K4Be3O5 (C2/c), holes
functional: HSE06 + SOC
remark: The holes are so heavy that they may hop rather than move in bands, which the calculation assumes
Seebeck coefficient α for a doping density of 1e+18/cm³ at room temperature: 775 uV/K
Seebeck coefficient α for a doping density of 1e+19/cm³ at room temperature: 577 uV/K
Seebeck coefficient α for a doping density of 1e+20/cm³ at room temperature: 378 uV/K
Seebeck coefficient α for a doping density of 1e+21/cm³ at room temperature: 181 uV/K

monoclinic SnHfS₄ (P2/m, No. 10)
functional: r2SCAN+rVV10
one-dimensional rms displacement of Hf atoms at 298 K: 0.115 Å
one-dimensional rms displacement of Sn atoms at 298 K: 0.116 Å
one-dimensional rms displacement of S atoms at 298 K: 0.102 Å